Formula & Symmetry & Case & Functional & Remark & Result & experimental value \\
\hline
Zn2SiGeN4 & #7 & (001) in-plane biaxial strain of -2% & mBJ & doubtful & directionally averaged hole effective mass (harmonic mean) 1.314 m_0 & - \\
Ga2Al2GeO8 & #8 & (001) in-plane biaxial strain of -0.8% & DFT (PBE) & - & strain energy per atom 1.581 meV atom⁻¹; mean in-plane normal stress in the tension-positive convention -2.623 GPa & - \\
Mo2Co & #225 & 6 GPa & LDA (VWN) & - & calculated electronic band gap 0.00 eV & - \\
B1 NaCl & - & 4 GPa & r2SCAN meta-GGA & - & melting temperature 1612 K & NaCl (Fm-3m) at ambient pressure: melting point 800 °C (approximate, rounded value) \\
CdZn3Te4 & Cm & -0.75% biaxial strain in the (001) plane & RPBE & - & electron band mass 0.08 m_0 & - \\
ordered ZnS0.5Se0.5 & #156 & (0001) plane strained biaxially by +2%, remaining dimensions unchanged & DFT (PBEsol) & - & electron band mass 0.12 m_0 & - \\
Sr2InTaO6 & #12 & (100) in-plane biaxial strain of +2% & PET-OMat-S+D3(BJ) (machine-learned potential) & - & strain energy per atom 9.590 meV atom⁻¹; mean in-plane normal stress in the tension-positive convention 5.477 GPa & - \\
Ga5Al3P4As4 & Cm & - & RPBE & - & calculated lowest direct band-gap energy E_dir 1.623 eV & - \\
Sr2ZrTiO6 & #87 & 2 GPa & DFT (PBE) & - & cell volume per atom 13.0 Å3/atom & - \\
Ni2ZnSi & #225 & lattice fixed to that of Ni2ZnGe & DFT (PBEsol) & - & magnetic moment 0.00 μB/atom & - \\
FeCoNi2 & Pmm2 & - & MACE-MPA-0 (machine-learned potential) & - & formation energy -0.06 eV atom⁻¹ & - \\
Ca2NbPbO6 & #123 & - & vdW-DF-C09 & - & electronic density of states near the Fermi level (within about 0.2 eV) 0.088 states/eV per atom & - \\
Mo3ReS5Se3 & #156 & +3% [1-100] uniaxial strain, lateral dimensions fixed & PBE+D3(BJ) & - & electronic density of states near the Fermi level (within about 0.4 eV) 0.238 states/eV per atom; spin polarisation near the Fermi level 13.79 %; max. atomic spin moment ms 0.280 μ_B; strain energy per atom 7.600 meV atom⁻¹; uniaxial stress (tension positive) 4.320 GPa & - \\
HfNiSn & #216 & lattice fixed to that of HfPdSn & DFT-LDA & without LO-TO splitting & highest phonon wavenumber at q = 0 (without LO–TO splitting) 186 cm-1 & - \\
TaZr2W4Al & #123 & lattice fixed to that of TaNb2W4Al & SCAN & - & calculated electronic band gap 0.00 eV & - \\
Fe2Co2Ni & #160 & - & SevenNet-l3i5 (machine-learned potential) & - & formation energy 0.05 eV atom⁻¹ & - \\